DFT results

At the r2SCAN+rVV10 level, a surface O atom (bonded to 3 Ru, and to Mo of the adsorbate; 0.1 Å above the adsorbate-free surface's top heavy atom) beside intact adsorbed MoF6 on Ru(0001), with a quarter layer of O in hcp hollows (2×2) (coverage 0.99 per nm²) (remark: partly dissociated, with a bond stretched by over 18%) shows an O-Ru bond length (min) of 2.02 Å, a longest O-Ru bond distance of 2.08 Å and a substrate–adsorbate bond distance d(O–Mo) of 2.12 Å.